| formula | space group | case | functional | remark | result |
|---|---|---|---|---|---|
| BaCo(CO₃)F₂ | P6₃ | - | hybrid DFT (HSE06) | - | electronic dielectric constant 2.78; index of refraction 1.67; birefringence δ 0.116; below-bandgap Fresnel reflectance 0.063; electronic polarisability 8.97 Å³ per formula unit |
| Sr2PdPtO6 | R-3 | - | DFT (r2SCAN) | - | electron polaron coupling constant α 1.47; electron polaron binding energy Ep 38 meV; e⁻ polaron eff. mass 3.6 mₑ; average LO phonon energy 25 meV |
| Sr₂GaSbS₅ | Cmc2₁ | - | DFT (r2SCAN) | - | directionally averaged high-frequency permittivity 6.36 |
| YRh₄Ge₆ | I4̄2m | - | DFT (r2SCAN) | - | superconducting pairing gap 0.19 meV; spread in the pairing gap Δ 98 %; London length λL 83 nm; ξ 310 nm; phonon-enhanced Sommerfeld coefficient 12 mJ/(K² mol of formula units); N(EF) for both spins 0.30 per eV per atom |
| CdPd₃O₄ | Pm3̄n | - | r2SCAN+SOC | The undoped crystal's own electrons and holes change the coefficient by 10 μV/K or more up to 10²⁰ per cm³ at 300 K, up to 10²¹ at 600 K and up to 10²¹ at 900 K, and the second set's often at heavier doping and lower temperature too. Those values, of which some even have their sign reversed, hang on the overlap, and on giving electrons and holes the same relaxation time. r2SCAN can close a real gap | intrinsic Seebeck coefficient at 300 K -11 uV/K; intrinsic Seebeck coefficient at 600 K 18 uV/K; intrinsic Seebeck coefficient at 900 K 25 uV/K |
| FeIn2TeO8 | Cmmm | at 300 K | r2SCAN+U | - | median mean free path of heat-carrying phonons 28 nm; median vg (heat carriers) 3.6 km/s; median lifetime of heat-carrying phonons 6.9 ps |
| MgHg2Cd2Te5 | I-4m2 | - | HSE06+SOC | - | Sa (undoped, 600 K) -460 uV/K; Sa (undoped, 900 K) -298 uV/K; Seebeck coefficient Sc of the undoped material at 600 K -596 uV/K; Seebeck coefficient Sc of the undoped material at 900 K -421 uV/K |
| SbSeI | Pnma | at 600 K | r2SCAN+rVV10 | - | 100 × F_cubic/F_harmonic at classical thermal displacements 25; four-phonon scattering as a percentage of all scattering of heat-carrying phonons 20; tunnelling contribution as a percentage of thermal conductivity 19 |
| PdSbSe | P2₁3 | - | DFT (r2SCAN) | - | phonon energy ħω below which 50% of the resistivity ρ(77 K) arises 12 meV |
| Sc₃TaO₇ | Cmcm | - | DFT (r2SCAN) | - | average volume per atom 11.4 Å^3/atom |
| Y₃Pd | Pnma | - | DFT (r2SCAN) | - | average frequency weighted by the Y partial VDOS 113 cm⁻¹; average frequency weighted by the Pd partial VDOS 94 cm⁻¹ |
| alpha-GaO(OH) | Pnma | - | DFT (r2SCAN) | without LO-TO splitting | highest-frequency Γ mode without LO–TO splitting 3104 cm⁻¹ |
| TaMoC | P4/nmm | - | PBEsol+SOC | - | temperature coefficient of resistivity at 300 K 0.40 % per K; electrical resistivity at 77 K 3.9 micro-ohm cm; 8 nm wire resistivity at 300 K along the best of three axes 39 micro-ohm cm; electronic mean free path λ at T = 300 K weighted by contribution to the current 3.6 nm; Drude lifetime τD at T = 300 K 5.0 fs; Wiedemann–Franz electronic thermal conductivity at 300 K 26 W m⁻¹ K⁻¹ |
| La3CuSnSe7 | P63 | - | DFT (r2SCAN) | - | Cu rms displacement ⟨u²⟩^(1/2) per Cartesian component at 0 K 5.2 pm; Cu rms displacement ⟨u²⟩^(1/2) per Cartesian component at 300 K 12.4 pm; Se rms displacement ⟨u²⟩^(1/2) per Cartesian component at 0 K 4.3 pm; Se rms displacement ⟨u²⟩^(1/2) per Cartesian component at 300 K 9.8 pm; Sn rms displacement ⟨u²⟩^(1/2) per Cartesian component at 0 K 3.8 pm; Sn rms displacement ⟨u²⟩^(1/2) per Cartesian component at 300 K 9.8 pm |
| La₂ScInO₆ | P2₁/c | - | DFT (r2SCAN) | - | root-mean-square displacement of La along one axis at 0 K 0.034 Å; root-mean-square displacement of Sc along one axis at 0 K 0.039 Å; root-mean-square displacement of In along one axis at 0 K 0.031 Å; root-mean-square displacement of O along one axis at 0 K 0.059 Å |
| Pb₃TiO₆ | Cmc2₁ | - | DFT (r2SCAN) | has imaginary modes; without LO-TO splitting | highest-frequency Γ mode without LO–TO splitting 798 cm⁻¹ |
| SiTe | Cm | - | r2SCAN+SOC | The undoped crystal's own electrons and holes change the coefficient by 10 μV/K or more up to 10¹⁸ per cm³ at 600 K and up to 10¹⁹ at 900 K, and the second set's often at heavier doping and lower temperature too. Those values, of which some even have their sign reversed, hang on the gap, and on giving electrons and holes the same relaxation time. r2SCAN usually makes a gap too narrow. HSE06 gives these bands a gap of 0.92 eV | intrinsic carrier conc. (T = 300 K) 2e+14 cm^-3; intrinsic carrier conc. (T = 600 K) 2.7e+17 cm^-3; intrinsic carrier conc. (T = 900 K) 4.2e+18 cm^-3 |
| Sr₄Al₆MoO₁₆ | I4̄m2 | holes | r2SCAN+SOC | - | 900 K Seebeck coefficient when doped to 1e+18 carriers per cubic centimeter 712 uV/K; 900 K Seebeck coefficient when doped to 1e+19 carriers per cubic centimeter 514 uV/K; 900 K Seebeck coefficient when doped to 1e+20 carriers per cubic centimeter 317 uV/K; 900 K Seebeck coefficient when doped to 1e+21 carriers per cubic centimeter 131 uV/K |
| Sr₂Ta₂O₇ | Fd3̄m | - | DFT (r2SCAN) | - | electronic dielectric constant 4.53; lattice contribution to the permittivity ε_latt 90.0; index of refraction 2.13; birefringence δ 0.000; below-bandgap Fresnel reflectance 0.130; electronic polarisability 19.4 Å³ per formula unit |
| YRh₂B₂C | I4/mmm | - | DFT (r2SCAN) | without LO-TO splitting | highest-frequency Γ mode without LO–TO splitting 1270 cm⁻¹ |
| Cu₂CdSiTe₂Se₂ | Fmm2 | - | r2SCAN+rVV10 and r2SCAN | - | position of the strongest infrared absorption band 355 cm⁻¹; IIR of the strongest band 340 km/mol; sum of infrared (IR) band intensities 1270 km/mol; highest LO frequency of the IR-active modes 392 cm⁻¹ |
| AlTaO4 | C2/m | Al 2p3/2 core level | hybrid DFT (HSE06) | - | core-level binding energy referenced to the VBM 70.70 eV |
| CrGeVO₆ | P4₂nm | - | r2SCAN+U | - | root-mean-square displacement of Cr along one axis at 298 K 0.054 Å; root-mean-square displacement of Ge along one axis at 298 K 0.059 Å; root-mean-square displacement of V along one axis at 298 K 0.062 Å; root-mean-square displacement of O along one axis at 298 K 0.066 Å |
| BeS | P6₃mc | - | DFT (r2SCAN) | - | highest thickness-shear piezoelectric coupling K² 0.6 %; largest thin-film piezoelectric coefficient e31,f 0.21 C m⁻²; largest piezoelectric energy harvesting (PEH) figure of merit 0.7 GPa |